First-principles data

Crystal, Symmetry, Functional, Result
Ba₃Ga₂, "C2/c, monoclinic", rev-vdW-DF2, density of states within about 0.2 eV of the Fermi level 0.642 states/eV per atom
SbZn₂Zr, "I4̄m2, tetragonal", PET-MAD-S 1.6 (machine-learned potential), bulk modulus 94 GPa